{"compound": "clean (111)-oriented platinum surface", "system": "one impact of a neutral 4 eV Xe atom, angle to normal: 45°, impact parameters: 1.53 Å and 1.54 Å (two top-layer Pt atoms), slab temperature: 0 K, depth origin: topmost host atom, positive downward", "method": "r2SCAN molecular dynamics", "remark": "one trajectory, not a mean", "kinetic energy of the projectile (at 1.3 fs) [eV]": 4.06, "kinetic energy of the projectile (at 27.2 fs) [eV]": 4.09, "kinetic energy of the projectile (at 53.7 fs) [eV]": 4.11, "kinetic energy of the projectile (at 80.2 fs) [eV]": 4.03, "kinetic energy of the projectile (at 107.2 fs) [eV]": 3.70, "kinetic energy of the projectile (at 136.3 fs) [eV]": 2.66}
{"compound": "W in place of one Si atom in the top plane of the Co/Si-terminated CoSi(100) surface", "method": "rev-vdW-DF2", "remark": "this method missed its lab check on pure metals", "segregation energy (from the like site 4.4 Å deep, negative if this site is favored) [eV]": 0.17}
{"compound": "In-Ga-Zn oxide (amorphous, 1:3:2 metal atomic ratio)", "system": "Zn atom (neighbours O at 1.92, 2.01, 2.03 and 2.25 Å; H at 1.60 Å; nearest metal Zn at 2.81 Å; 1.6 Å from the defect) at interstitial H (charge 0; as H on metal; nearest metals Zn at 1.6 Å, Ga at 2.5 Å, Zn at 2.8 Å, Ga at 3.0 Å and In at 3.2 Å)", "method": "r²SCAN", "remark": "a learned potential made the glass; the structure isn't a minimum in HSE06; the isotropic part lacks core polarization; this form is never the stable one in HSE06", "isotropic ⁶⁷Zn hyperfine coupling [MHz]": 21.1, "principal ⁶⁷Zn hyperfine value (smallest in size) [MHz]": -4.5, "principal ⁶⁷Zn hyperfine value (middle in size) [MHz]": 17.2, "principal ⁶⁷Zn hyperfine value (largest in size) [MHz]": 50.6}
{"compound": "substitutional nitrogen impurity (N_O) in amorphous In-Ga-Zn-O of composition In:Ga:Zn = 1:1:4", "system": "O site, original bond lengths 1.82 Å (Ga), 1.90 Å (Zn), 1.94 Å (Zn)", "method": "HISS", "remark": "a learned potential made the glass; not checked against measurements, and a related check on crystals missed; one site in one model", "reaction energy of filling the O vacancy (negative if favourable) (from ½N2, charge 0 when empty and -1 when filled, Fermi level at the conduction band minimum) [eV]": -0.23, "reaction energy of filling the O vacancy (negative if favourable) (from ½N2, charge +2 when empty and -1 when filled, Fermi level at the conduction band minimum) [eV]": -1.32}
{"compound": "bare Ir(111)", "system": "S atom (bonded to H and C, and to Ir of the surface) of intact adsorbed EtSH, coverage 0.98 per nm²", "method": "r2SCAN+rVV10", "bond length S-H [Å]": 1.35, "bond length S-C [Å]": 1.84, "bond length S-Ir (to the surface) [Å]": 2.31, "height above the adsorbate-free surface's top heavy atom [Å]": 2.4}
{"compound": "α-quartz SiO2(0001) with a geminal silanol surface concentration of 9.7 × 10¹⁴ cm⁻²", "system": "C atom (bonded to H, O and 2 C) of intact adsorbed AlMe2(OiPr), adsorbate coverage of 0.70 per nm²", "method": "r2SCAN ΔSCF on r2SCAN+rVV10 geometries", "remark": "its lab check passed, but had no case like this", "core-level C 1s binding energy (from the vacuum level of the adsorbate-free surface, calibrated to one measured line) [eV]": 291.57}
{"compound": "Ru", "space_group": "P63/mmc, hexagonal", "system": "P bound to a monovacancy, equilibrium vacancies, 1 bar P2, compound formation excluded", "method": "RPBE on rescaled r2SCAN geometries", "remark": "not checked against measurements; beyond the dilute limit, so only a formal value", "log10 of the solubility in P atoms per host atom (100 °C)": 0.3, "log10 of the solubility in P atoms per host atom (400 °C)": -1.3}
{"compound": "TS3 (Ge(OH)3-OGeH3 + H3PO4, Ge–O cleavage path, GeO2 cluster model, aq.)", "system": "3 further explicit waters, etchant at 1 mol/L, associative path; at this point: Ge-O breaks", "method": "ωB97M-V/SMD//B3LYP-D4", "Ge-O Wiberg bond order (bond to the leaving group)": 0.16, "intrinsic atomic orbital charge on the central Ge [e]": 1.76, "intrinsic atomic orbital charge on the leaving O [e]": -0.83}
{"compound": "baddeleyite-type HfO2", "system": "complex of a C atom occupying an O lattice site and a Zr atom occupying a Hf lattice site (C(O)–Zr(Hf)), charge -2, on the O site with 4 Hf at 2.14 to 2.25 Å, atom: Hf with 6 O at 2.08 to 2.31 Å and 1 C at 2.10 Å, 2.1 Å from the defect", "method": "HSE06 ΔSCF on r2SCAN geometries", "remark": "such values missed their lab check, which had only other elements; the frozen core may make Hf's shifts 10 to 20% too large", "core-level Hf 4f binding-energy shift (relative to the perfect crystal) [eV]": -1.48}
{"compound": "(0001) surface of β-Si3N4 covered by 6.0 NH2 and 6.0 NH per nm²", "system": "reaction N-WCl4* + NH3 → N-WCl3(NH2)* + HCl (co-reactant's ligand exchange; following N-H* + WCl5 → N-WCl4* + HCl; the grafted W is bonded to one N of the surface; one surface proton has also moved), 1.50 nm² supercell", "method": "transition-state theory on rev-vdW-DF2//r2SCAN+rVV10", "remark": "r2SCAN+rVV10 missed its lab check on barriers; the products lie above the transition state", "log10 of the rate constant of crossing the barrier in s⁻¹ (from the adsorbed state, 300 °C)": 2.7, "log10 of the rate constant of crossing the barrier in s⁻¹ (from the adsorbed state, 400 °C)": 4.1}
{"compound": "gas-phase reaction AlCl2(OSiH3) → AlCl(OSiH3) + Cl", "method": "ωB97M(2)//PBE0-D3(BJ)", "remark": "not checked against measurements", "bond dissociation enthalpy at 298 K [kJ/mol]": 484.3}
{"compound": "AlNi", "space_group": "Pm-3m, cubic", "system": "unsupported 0.43-nm-thick nanosheet with (100) faces, made, 3 atomic layers, symmetric Al termination", "method": "RPBE on rescaled r2SCAN geometries", "density of states at the Fermi level [states/(eV atom)]": 0.608}
{"compound": "gaseous AlMe(iBu)", "system": "name: isobutyl(methyl)aluminium", "method": "binary-encounter-Bethe (BEB) theory on Hartree-Fock orbitals with an ωB97M-V threshold", "remark": "not checked against measurements", "total electron-impact ionization cross section at 8 eV [Å²]": 0.391, "total electron-impact ionization cross section at 10 eV [Å²]": 0.906, "total electron-impact ionization cross section at 12 eV [Å²]": 1.54, "total electron-impact ionization cross section at 15 eV [Å²]": 3.22, "total electron-impact ionization cross section at 20 eV [Å²]": 7.21, "total electron-impact ionization cross section at 30 eV [Å²]": 12.7}
{"compound": "polar orthorhombic (Pca21) HfO2 with Sr on 3.12% of the cation sites and compensating vacancies on 1.56% of the O sites", "system": "-3% biaxially strained (001) film, disorder represented by a single Hf31SrO63 SQS, concerted polarization flip via Pbcm as the oxygens pass between cations from one side of their plane to the other", "method": "r²SCAN", "remark": "the same calculation in r2SCAN+rVV10 missed its lab check; real films switch at far lower fields", "intrinsic coercive field from the path's steepest slope (forward) [MV/cm]": 22.0, "intrinsic coercive field from the path's steepest slope (backward) [MV/cm]": 20.0}
{"compound": "In-Ga-Zn oxide (amorphous, 1:1:2 metal atomic ratio)", "system": "H atom (neighbours Ga at 1.61 Å (which has 3 O), Zn at 1.84 Å (4 O), Zn at 2.18 Å (4 O); nearest O at 2.39 and 2.49 Å) at an O vacancy holding one H (charge -1; as H on metal; the missing O was bonded to 1 Ga and 2 Zn; nearest metals Zn at 1.6 Å, Zn at 1.9 Å, Ga at 2.0 Å, Zn at 2.9 Å and Ga at 3.3 Å)", "method": "LAK on r2SCAN geometries", "remark": "such values missed their lab check, which had only other elements; a learned potential made the glass; it may ionize in a larger cell; metals trap two of the electrons, and in HSE06 such forms are almost never as stable as charge +1", "quadrupole coupling C_Q of ²H [MHz]": 0.068, "field-gradient asymmetry η": 0.40}
{"compound": "CH2CCHCC/ScSi(010) (Sc/Si-terminated, axis convention c < a < b)", "method": "rev-vdW-DF2", "shortest bond from adsorbate C to surface Si [Å]": 1.91, "shortest bond from adsorbate C to surface Sc [Å]": 2.18, "longest C-C bond length within the adsorbate [Å]": 1.45, "longest C-H bond length within the adsorbate [Å]": 1.11}
{"compound": "the gas-phase reaction Ti(NEt2)(OMe)3 → Ti(NHEt)(OMe)3 + C2H4", "method": "CCSD(T)//PBE0-D3(BJ)", "remark": "not checked against measurements", "reaction enthalpy at 298 K [kJ/mol]": 81.4}
{"compound": "Cl-atom loss on electron ionization of gaseous WFCl4 (products: WFCl3⁺ + Cl + 2 e⁻)", "method": "PBE0-D3(BJ)//ωB97X-D3(BJ)", "remark": "not checked against measurements", "thermochemical threshold energy at 0 K [eV]": 11.25}
{"compound": "Si0.5Ge0.5(100)-(2×1) with the dangling bond of each dimer atom saturated by one H", "system": "reaction Si-H* + SiH4 → Si-SiH3* + H2, 1.22 nm² supercell, gas pressure 10 Pa", "method": "transition-state theory on HSE06-D3(BJ)//r2SCAN+rVV10", "remark": "r2SCAN+rVV10 missed its lab check on sticking probabilities; one random arrangement of the alloy; other bonds change too; with estimated vibrations", "log10 of the net rate per site in s⁻¹, ignoring competing reactions (150 °C)": -21.1, "log10 of the net rate per site in s⁻¹, ignoring competing reactions (250 °C)": -16.6, "log10 of the net rate per site in s⁻¹, ignoring competing reactions (350 °C)": -13.5, "log10 of the net rate per site in s⁻¹, ignoring competing reactions (450 °C)": -11.2}
{"compound": "amorphous InGaZnO4 (cooled at 3 K/ps)", "system": "O atom (bonded to 2 In and 1 Ga; 3.09 Å from the defect) at an O vacancy holding one H (charge +1; as H on metal; the missing O was bonded to 3 Ga; nearest metals Ga at 1.6 Å, Ga at 2.1 Å, Ga at 2.7 Å, Ga at 2.8 Å and In at 3.3 Å)", "method": "HSE06 on r2SCAN geometries", "remark": "such values missed their lab check; a learned potential made the glass; includes a lasting rearrangement of the glass", "quadrupole coupling C_Q of ¹⁷O [MHz]": -5.95}
{"compound": "bare Mo(110)", "system": "MoCl5 adsorbed on a full inhibitor layer of butanal (bound by butanal → C4H7O* + ½ H2; 5.9 per nm²), less one molecule per cell,, 1.54 nm² cell", "method": "r2SCAN+rVV10", "remark": "not checked against measurements; the adsorbed precursor is ionized, so this holds only at about one per cell", "molecular adsorption energy (negative if bound) [eV]": -1.83}
{"compound": "tetragonal (P42/nmc) ZrO2 with Gd on 6.25% of the cation sites and compensating vacancies on 1.56% of the O sites", "system": "clamped to the polar phase's (111) plane at -3% biaxial strain, in its own lowest orientation, one quasi-random Zr30Gd2O63 cell", "method": "r2SCAN+rVV10", "remark": "the tetragonal cell is distorted, and is tetragonal only on average", "mean Born effective charge of Gd [e]": 4.05, "mean Born effective charge of Zr [e]": 5.29, "mean Born effective charge of O [e]": -2.65}
{"compound": "Zn(C2H5)F* fragmentation step giving ZnF* + C2H5* on an W(110) slab", "method": "r2SCAN+rVV10//rev-vdW-DF2", "remark": "this method puts whole depositions too far uphill; an adsorbate has partly split", "reaction energy (each species adsorbed separately) [eV]": -0.77}
{"compound": "silicon-doped HfO2, monoclinic P21/c polymorph, 6.25% cation-site doping", "system": "-3% biaxial strain relative to the polar phase's (001) plane, lowest-energy orientation for this phase, one Hf30Si2O64 SQS cell", "method": "r2SCAN+rVV10", "monoclinic angle [degrees]": 97.3, "volume per cation site [Å³]": 32.87, "mean in-plane stress (positive if tensile) [GPa]": -9.8}